[DFT-PBEsol] Al3Sc (scandium trialuminide) [#221], Cu randomly substituted for Al, 12.0 per 100 lattice sites, or 16% of the Al sites: shortest Cu–Cu distance = 2.78 Å, minimum interatomic distance r_min for Cu-Sc pairs = 2.76 Å, minimum interatomic distance r_min for Cu-Al pairs = 2.65 Å, shortest Sc–Sc distance = 3.92 Å, minimum interatomic distance r_min for Sc-Al pairs = 2.76 Å, shortest Al–Al distance = 2.72 Å